DFT results

Hg2SnGeAs4 [I-4]
functional: r2SCAN
formation enthalpy: -0.03 eV per atom

Au2SnTe3 [No. 36]
functional: rVV10
remark: doubtful: the cells may differ in a second way, such as a distortion that only some of them made, so their differences needn't come from the stated change
formation enthalpy: -0.01 eV per atom

NaO2Cl [Cmcm]
functional: r2SCAN
formation enthalpy: -0.68 eV per atom
experiment: NaO2Cl (C2/c): formation enthalpy = -303.7 kJ/mol (single crystal)

CsSc2F7 [Cmmm]
functional: PBEsol
formation enthalpy: -3.77 eV per atom

InGa3Sb4 [No. 8]
functional: HSE06
formation enthalpy: -0.23 eV per atom

RuCu2Al2 [No. 8]
functional: r2SCAN
formation enthalpy: -0.31 eV per atom

TiAgCu2 [No. 225]
functional: OFR2
formation enthalpy: 0.00 eV per atom

LaSc2NSe2 [No. 164]
functional: r2SCAN
formation enthalpy: -1.85 eV per atom

TaV5C3 [R3]
functional: PET-MAD-S 1.6 (machine-learned potential)
formation enthalpy: -0.59 eV per atom

ZnHfO3 [No. 38]
functional: r2SCAN
formation enthalpy: -2.54 eV per atom

ScOBr [No. 12]
functional: r2SCAN+D3(BJ)
formation enthalpy: -3.15 eV per atom

CsBeBr2Cl [No. 36]
functional: PBEsol
formation enthalpy: -1.60 eV per atom